When a Ga vacancy adjacent to a F-for-O substitution in beta-gallium oxide [C2/m, monoclinic] (charge -2, on the Ga site with 4 O at 1.84 to 1.87 Å, the Ga site with 4 O at 1.84 to 1.87 Å, the Ga site with 4 O at 1.84 to 1.87 Å and the O site with 3 Ga at 1.84 to 1.94 Å, atom: Ga with 6 O at 1.92 to 2.04 Å, part of the defect) is calculated with r2SCAN, the ground-state q_Bader(Ga) is 2.00 e. When polar orthorhombic (Pca21) Hf0.5Zr0.5O2 with Mn on 6.25% of the cation sites and compensating vacancies on 3.12% of the O sites (stress-free, one quasi-random Hf15Zr15Mn2O62 cell, single domain, axis 1 the long one and 3 along the polarization as counted from fluorite) is calculated with r2SCAN (remark: not checked against measurements), the e33 is -1.03 C m⁻², the e31 is -1.47 C m⁻², the e32 is -1.50 C m⁻², the e15 is -0.21 C m⁻² and the e24 is 0.59 C m⁻². When gaseous SnCl2(py)⁻ (doublet, anion of: dichloro(pyridine)tin) is calculated with ωB97X-D3(BJ), the net Hirshfeld charge on the Sn atom is 0.23 e, the q_Hirshfeld per Cl atom is -0.37 e, the Hirshfeld charge on the pyridine ligand is -0.50 e, the Sn Hirshfeld spin population is 0.02, the Hirshfeld spin population ρ_spin of each Cl is 0.01 and the Hirshfeld spin population on the pyridine ligand is 0.97. We ran r2SCAN on a free-standing 1.21 nm thick (110) film of NiAl [Pm-3m] (6 atomic layers, 300 K, current along [001]) (remark: not checked against measurements) and found that its width-normalised ballistic conductance for a chemical potential shift of -0.2 eV is 15.3 G₀/nm, its width-normalised ballistic conductance for a chemical potential shift of -0.1 eV is 16.5 G₀/nm, its width-normalised ballistic conductance for a chemical potential shift of +0.1 eV is 14.8 G₀/nm and its width-normalised ballistic conductance for a chemical potential shift of +0.2 eV is 14.3 G₀/nm.